Formula	System	Functional	Remark	Result
adsorbate-free Cu₂O(111)	ordered monolayer of the phosphonic acid C12H11O3P (R-PO(OH)2 → RPO3H* + H*, R = biphenyl-4-yl, H* on a surface anion), molecular coverage 4.84 nm⁻², 3 per periodic cell	rev-vdW-DF2	a non-stoichiometric surface may be more stable; not every molecule is bonded to the surface; protons moved, so the layer isn't quite the equation's product; includes a rearrangement of the surface	average number of molecule–surface bonds 0.67 per molecule; average O–Cu bond length (molecule–surface) 1.89 Å
bare anatase TiO2(101)	ordered monolayer of the carboxylic acid C7H6O2 (R-COOH → RCOO* + H*, R = phenyl, H* on a surface anion), 2.58 molecules per nm², 1 per cell	rev-vdW-DF2	-	average number of molecule–surface bonds 2 per molecule; average O–Ti bond length (molecule–surface) 2.08 Å
bare Cu(111)	ordered monolayer of the phosphonic acid C12H11O3P (R-PO(OH)2 → RPO3H* + ½ H2, R = biphenyl-4-yl), 3.64 molecules per nm², 1 per cell	rev-vdW-DF2	-	average number of molecule–surface bonds 2 per molecule; average O–Cu bond length (molecule–surface) 2.02 Å
unmodified WO₃(001) in the monoclinic phase	ordered monolayer of the thiol C6H6S (R-SH → RS* + H*, R = phenyl, H* on a surface anion), molecular coverage 3.69 nm⁻², 2 per periodic cell	rev-vdW-DF2	protons moved, so the layer isn't quite the equation's product	average number of molecule–surface bonds 1 per molecule; average S–W bond length (molecule–surface) 2.83 Å
bare Ag(111)	ordered monolayer of the thiol C2H6S (R-SH → RS* + ½ H2, R = ethyl), 4.63 molecules per nm², 1 per cell	rev-vdW-DF2	without the metal adatoms that real thiolates bind	average number of molecule–surface bonds 3 per molecule; average S–Ag bond length (molecule–surface) 2.68 Å
unmodified HfO₂(001) in the monoclinic phase	ordered monolayer of the carboxylic acid C3H6O2 (R-COOH → RCOO* + H*, R = ethyl, H* on a surface anion), molecular coverage 2.53 nm⁻², 2 per periodic cell	rev-vdW-DF2	includes a rearrangement of the surface	average number of molecule–surface bonds 2 per molecule; average O–Hf bond length (molecule–surface) 2.17 Å
clean alpha-Al₂O₃ (0001)	ordered monolayer of the thiol C12H10S (R-SH → RS* + H*, R = biphenyl-4-yl, H* on a surface anion), molecular coverage 5.11 nm⁻², 2 per periodic cell	rev-vdW-DF2	-	average number of molecule–surface bonds 1 per molecule; average S–Al bond length (molecule–surface) 2.23 Å
adsorbate-free TiN(100)	ordered monolayer of the carboxylic acid C7H6O2 (R-COOH → RCOO* + ½ H2, R = phenyl), molecular coverage 4.48 nm⁻², 2 per periodic cell	rev-vdW-DF2	-	average number of molecule–surface bonds 2 per molecule; average O–Ti bond length (molecule–surface) 2.06 Å
clean tungsten (110) surface	ordered monolayer of the phosphonic acid C2H7O3P (R-PO(OH)2 → RPO3H* + ½ H2, R = ethyl), molecular coverage 3.54 nm⁻², 1 per periodic cell	rev-vdW-DF2	-	average number of molecule–surface bonds 2 per molecule; average O–W bond length (molecule–surface) 2.14 Å
clean molybdenum (110) surface	ordered monolayer of the phosphonic acid C2H7O3P (R-PO(OH)2 → RPO3H* + ½ H2, R = ethyl), molecular coverage 4.09 nm⁻², 2 per periodic cell	rev-vdW-DF2	-	average number of molecule–surface bonds 3 per molecule; average O–Mo bond length (molecule–surface) 2.27 Å